DFT results

When the tantalum–nitrogen complex (TaW–NS) in 2H-tungsten disulfide (P6_3/mmc) (2H polytype, at the measured lattice, charge 0, Cs symmetry) is calculated with hybrid DFT (HSE06), the mean separation of the defect's nitrogen atom from 2 neighbouring tungsten atoms is 1.983 Å.